Computed values

TPSSh predicts that ordered Zn0.75Cd0.25S0.25Se0.5Te0.25 [No. 1] (remark: doubtful: it includes the strain energy of another functional's geometry) has a mixing energy relative to Zn4SSe2Te and Cd4SSe2Te in the I-4 structure of 6.560 meV per atom.